DFT results

PBE gives Al3As2Sb (space group I-4m2) (-1.5% uniaxial strain along [001]) an atomic volume of 25.5 A^3/atom.